First-principles data

Formula  Space group  System  Theory  Calculated direct gap E_g,dir [eV]
Li3Zn2SbO6  C2/m  (0 1 0) face, 4.6 Å film  PBE0@PBE  4.529